Computed values

Task: estimate the ωB97M-V/SMD//B3LYP-D4 result for the second transition state in the aqueous cleavage of the Ge-Ge bond of Ge(GeH3)(OH)F-GeH3 (a cluster model of germanium) by water (3 further explicit waters, in pure water, associative path; at this point: Ge-Ge breaks).
Answer: Ge-Ge Wiberg bond order (bond to the leaving group) 0.07, intrinsic atomic orbital charge on the central Ge 1.37 e and intrinsic atomic orbital charge on the leaving Ge -0.38 e

Q: What does DD-r2SCAN give for the carbon–germanium complex ($\mathrm{C_{N}}$–$\mathrm{Ge_{Si}}$) in beta-trisilicon tetranitride in P6$_3$/m (global-minimum configuration found for each charge state) (remark: not checked against measurements)?
A: The lowest principal value of the elastic dipole (positive if it expands the crystal) (charge +1, Fermi level at the valence band top) is -7.0 eV, the middle principal value of the elastic dipole (positive if it expands the crystal) (charge +1, Fermi level at the valence band top) is 14.5 eV and the highest principal value of the elastic dipole (positive if it expands the crystal) (charge +1, Fermi level at the valence band top) is 15.8 eV.

Task: estimate the HSE06 result for the nitrogen–oxygen complex ($\mathrm{N_{O}}$–$\mathrm{O_{N}}$) in sinoite (disilicon dinitride oxide) (charge +1, spin 1/2, about C1 symmetry, nucleus: Si with 4 N at 1.70 to 1.72 Å, 1.7 Å from the atom with the most spin).
Answer: net spin on the atom (in its Voronoi cell) -0.001 electrons, net s spin on the atom (in its PAW sphere) -0.003 electrons, net p spin on the atom (in its PAW sphere) -0.009 electrons and net d spin on the atom (in its PAW sphere) 0.005 electrons

Q: What does harmonic transition-state theory on optB88-vdW//rev-vdW-DF2 give for the conversion of surface-bound cyclo[CH(SiI$_2$)CHCHCHCH] to surface-bound cyclo[CH(SiI)CHCHCHCH] and one iodine adatom on the scandium/silicon-terminated (010) face of ScSi (cell edges c < a < b) (remark: the same calculation in rev-vdW-DF2 missed its lab check on barriers; only an estimate, as no saddle converged)?
A: The log10 of the forward rate constant in s⁻¹ (200 °C) is 11.7, the log10 of the forward rate constant in s⁻¹ (300 °C) is 11.9, the log10 of the forward rate constant in s⁻¹ (400 °C) is 12.1 and the log10 of the backward rate constant in s⁻¹ (300 °C, per site at unit coverages) is 6.0.

Task: estimate the HSE06 result for an O vacancy with added 2 H near the interface of SiO2 on Si(001) (model 2) (z = 0.8 Å into Si, with z = 0 at interface 1) (remark: one site in one model; one charge is only metastable; this method missed its lab check).
Answer: transition level above valence band of Si (+2/0) -0.55 eV, transition level above valence band of Si (+1/0) -1.38 eV, transition level above valence band of Si (0/-1) 3.04 eV and transition level above valence band of Si (0/-2) 2.08 eV

Task: estimate the r2SCAN+rVV10 result for the band of the O-H stretch of weakly hydrogen-bonded OH bonded to two Al (the 2nd highest in wavenumber of 3 such; 2 modes per cell) at the reacting site after the step Ru(dmbd)(CO)3 → Ru(dmbd)(CO)2* + CO (dmbd = 2,3-dimethylbutadiene) on hydroxyl-covered (0001) face of alpha-Al$_2$O$_3$ with 15.3 bridged OH groups/nm² (slab model with a cell area of 1.4 nm²) (remark: such values missed their lab check in r2SCAN+rVV10; the product may have lower forms).
Answer: harmonic wavenumber (intensity-weighted mean) 3798 cm-1 and harmonic wavenumber with D in place of H 2763 cm-1

Q: What does HISS give for a selenium dopant on an oxygen site ($\mathrm{Se_{O}}$) in beta-gallium sesquioxide in C2/m (4-fold Ga-coordinated O site, mean distance 2.01 Å, total magnetic moment 0 μB for q = +4 and 1 μB for q = +3, metastable configuration for q = +3) (remark: it has rearranged away from the named sites; one charge is never the lowest (negative U); an unsure charge correction; such values missed their lab check)?
A: The relaxation energy (charge +4, from the geometry of charge +3) is 2.31 eV, the Huang Rhys factor (charge +4, from the geometry of charge +3) is 67, the effective phonon energy (charge +4, along the +4/+3 configuration coordinate) is 32 meV and the effective phonon energy (charge +3, along the +4/+3 configuration coordinate) is 38 meV.

Task: estimate the PBEsol with a finer k-mesh on r2SCAN+rVV10 geometries result for the short-circuited Mo(110)/Pca2_1-Hf$_{0.5}$Zr$_{0.5}$O$_2$(001)/Mo(110) heterostructure (8 cation planes thick, ordered alloy, bcc Mo strained to fit the film, abrupt single-domain model, polarization counted from cubic fluorite, with Mg in place of all the outermost cations and 1 O removed for each outermost cation at its top interface, at the bottom electrode) (remark: the same calculation in r2SCAN+rVV10 missed its lab check; includes any change in the interface's bonding).
Answer: change in the electron barrier on polarization switching (pointing away from the electrode minus toward it) 0.30 eV

Task: estimate the PBEsol result for the band of the Al-C stretch of CH3 bonded to Al (one mode per cell) at the reacting site before the step AlMe2* → AlMe* + Me* (earlier: AlMe3 monomer dissociates at its bond to Me) on bare Ru(0001) (1.0 nm² cell) (remark: not checked against measurements; one Me had left the Al atom beforehand, which the equation doesn't show; other bonds also changed, which the equation doesn't show).
Answer: infrared intensity (per cell, field normal to the surface) 30 km/mol

Task: estimate the RPBE//r2SCAN+rVV10 result for the reaction P2(g) → P2* (adsorption of a growth species) on clean AlSb (110) (1.61 nm² simulation cell) (remark: not checked against measurements; includes a rearrangement of the surface).
Answer: adsorption energy (negative if bound) -0.57 eV

Q: What does ωB97M-V with measured sublimation enthalpies and rev-vdW-DF2's formation energy of the solid give for the reaction TiCpCl3(g) + 7/2 SiH4(g) → TiSi2(s) + 3/2 SiCl2(g) + 5/2 C2H2(g) + 7 H2(g) (remark: this method missed its lab check)?
A: The reaction enthalpy at 298 K is 6.49 eV.

Q: What does rev-vdW-DF2 give for the reaction Ni(CH2CHCH2)(Cp)* → Ni(Cp)* + CH2CHCH2* on Ni/Si-terminated NiSi(111) precovered with 1.9 (Cp) per nm² (periodic surface cell of 1.54 square nanometres) (remark: DFT didn't follow the whole path)?
A: The Ni-C distance in the transition state (breaking bond) is 2.13 Å, the magnitude of the transition state's imaginary frequency (rigid slab) is 33 cm-1, the net Bader charge on the adsorbate in the transition state is -1.04 e and the zero-point correction to the forward barrier is -0.06 eV.